Simulation summary

* one Zr atom on free-standing graphene with a six-atom hole (one ring) whose 6 rim atoms are replaced by O: r²SCAN+rVV10 (remark: not checked against measurements; the atom falls into the opening, which then holds it; a hop in from further out wasn't calculated; leaving the opening costs more) ΔE‡ for passage through the sheet, relative to the landing site 0.00 eV
* isolated Ca atom on substrate-free single-layer h-BN with a 21.8° misorientation tilt boundary of pentagons and heptagons having homonuclear B-B bonds: HSE06+rVV10 on r²SCAN+rVV10 geometries (remark: not checked against measurements) Eb(top→bottom) through the sheet, referenced to the landing site 5.42 eV, energy barrier for penetration through the sheet from below, measured from the landing site 5.34 eV
* Cd single atom + V_S(top) in free-standing 1H-WS₂ monolayer: r²SCAN+rVV10 (remark: not checked against measurements; assumes that the spin changes freely) Eb(top→bottom) through the sheet, referenced to the landing site 6.84 eV, energy barrier for penetration through the sheet from below, measured from the landing site 6.73 eV
* one Ti atom on free-standing monolayer 1H-WS2 with one W vacancy: r²SCAN+rVV10 (remark: not checked against measurements; the atom falls into the opening, which then holds it; leaving the opening costs more) ΔE‡ for passage through the sheet, relative to the landing site 0.00 eV
* one Au atom on suspended single-layer 1H-MoS₂ with two adjacent S2 double vacancies, each an empty column: RPBE on r²SCAN+rVV10 geometries (remark: not checked against measurements; leaving the opening costs more) ΔE‡ for passage through the sheet, relative to the landing site 2.76 eV
* Ga single atom + V_S(top) in free-standing 1H-MoS₂ monolayer: r²SCAN+rVV10 (remark: not checked against measurements) Eb(top→bottom) through the sheet, referenced to the landing site 4.92 eV, energy barrier for penetration through the sheet from below, measured from the landing site 4.59 eV
* single Mn adatom on freestanding single-layer h-BN with an N-centred tetravacancy (central N and its three neighbours removed): r²SCAN+rVV10 (remark: not checked against measurements; the atom falls into the opening, which then holds it; leaving the opening costs more) ΔE‡ for passage through the sheet, relative to the landing site 0.00 eV
* one Y atom on free-standing pristine monolayer 1H-MoTe2: r²SCAN+rVV10 (remark: not checked against measurements; a trap on the path costs more to leave; assumes that the spin changes freely) ΔE‡ for passage through the sheet, relative to the landing site 0.87 eV
* Ga single atom + V_S(top) in free-standing 1H-TaS₂ monolayer: RPBE on rev-vdW-DF2 geometries (remark: not checked against measurements) Eb(top→bottom) through the sheet, referenced to the landing site 3.54 eV, energy barrier for penetration through the sheet from below, measured from the landing site 3.72 eV
* one Ta atom on a free-standing octahedral (1T) TiS₂ monolayer missing one S atom from the upper face and a nearest S atom from the lower face: RPBE on r²SCAN+rVV10 geometries (remark: not checked against measurements; the empty opening is metastable; a trap on the path costs more to leave; assumes that the spin changes freely) ΔE‡ for passage through the sheet, relative to the landing site 1.32 eV
* one Cs atom on free-standing monolayer 1H-WSe2 with one Se vacancy in the upper face: RPBE on r²SCAN+rVV10 geometries (remark: not checked against measurements) Eb(top→bottom) through the sheet, referenced to the landing site 10.67 eV, energy barrier for penetration through the sheet from below, measured from the landing site 10.27 eV
* single titanium atom on free-standing graphene with a C monovacancy under a 6% biaxial tensile strain: rev-vdW-DF2 on r²SCAN+rVV10 geometries (remark: not checked against measurements; leaving the opening costs more) ΔE‡ for passage through the sheet, relative to the landing site 2.01 eV